At the BLYP level, CsLiCuAgBr4 in #5 shows a formation energy from the elements of -1.29 eV atom⁻¹.
According to GGA-PBEsol, Ta2W2Mo in #166 has a formation energy from the elements of -0.09 eV atom⁻¹.
According to HSE, Ba2Sr3Pd in #71 (remark: doubtful: it includes the strain energy of another functional's geometry) has a formation energy from the elements of -0.26 eV atom⁻¹.
At the rev-vdW-DF2 level, TaIr2Cu in #139 (remark: doubtful: it includes the strain energy of another functional's geometry) shows a formation energy from the elements of -0.44 eV atom⁻¹.